Simulation summary

TiZrPb2O6 (space group R3m, #160), Sb_Pb center, Wyckoff 3a site, 9-fold coordinated by O, mean neighbour distance 2.77 Å by r²SCAN (remark: this charge state isn't settled) → Sb–O nearest-neighbour bond length for charge -1 2.11 Å, Sb dopant offset from the lattice site at q = -1 0.28 Å